Within r2SCAN+rVV10, a single Fe adatom on Rh(100) (remark: the program warned about an electronic state) is found to have a d_min(adatom–Rh) at the lowest-energy adsorption site of 2.44 angstrom, a height above the topmost atom of the clean surface at the most stable adsorption site of 1.54 angstrom, a Bader charge in the most favourable adsorption site of 0.58 e and a size of the adatom's Hirshfeld spin moment at its lowest-energy binding site of 3.58 μ_B.